Mn2PbSrCl8 [I-4m2, no. 119] by r2SCAN+U+rVV10 shifted to the HSE06 gap -> zero-frequency electronic refractive index 1.78, electronic contribution to the dielectric constant 3.16, refractive index n (λ = 589 nm) 1.82, long-wavelength Δn 0.030, double refraction for 589 nm light 0.031, Vd 28
C10H20O2 [P2_1, no. 4] by r2SCAN+rVV10 -> DOS effective mass md* of the conduction band 2.7 m_0, conduction-band effective DOS at 300 K 1.1e+20 per cm³, energy difference between the first and second conduction bands 0.21 eV, hole effective mass 28 m_0, hole density-of-states effective mass 19 m_0, VB effective density of states at 300 K 2.2e+21 per cm³
Y3Fe13B2 [P6/mmm] by DFT (r2SCAN) -> shortest Fe–B distance 2.10 Å, closest Fe–Fe contact distance 2.48 Å, shortest Y–B distance 2.93 Å, shortest Y–Fe distance 2.93 Å
HgK4Sb2 [R-3m, no. 166] by r2SCAN+rVV10 -> hull distance 0.0 meV atom⁻¹, cohesive energy 1.98 eV atom⁻¹, theoretical density 3.28 g/cc, formation enthalpy with spin-orbit coupling -0.556 eV atom⁻¹
Mn2Gd3C6 [P6_3/m, no. 176] by DFT (r2SCAN) -> principal component of the electric field gradient at the gadolinium site 2.91 ×10²¹ V/m², asymmetry parameter of the electric field gradient at Gd 0.35, magnitude of the Gd quadrupole coupling constant 89.5 MHz, Gd NQR frequency ν_NQR (highest line) 45.6 MHz
Nb2SeS3 [P3m1, no. 156] by r2SCAN+rVV10 -> 4d orbital population per Nb atom (occupied states) 4.0, 4p orbital population per Se atom (occupied states) 4.3, occupied Se 4p band center relative to the Fermi level -2.88 eV, 3p orbital population per S atom (occupied states) 4.4, occupied S 3p band center relative to the Fermi level -3.28 eV
TiSe [P2_1/m, no. 11] by r2SCAN+rVV10 -> shortest Ti–Se distance 2.59 Å
Mg5MnSb4 [P3m1] by r2SCAN+rVV10 -> principal component of the electric field gradient at the manganese site -0.46 ×10²¹ V/m², asymmetry parameter of the electric field gradient at Mn 0.86, magnitude of the Mn quadrupole coupling constant 3.71 MHz, Mn NQR frequency ν_NQR (highest line) 1.00 MHz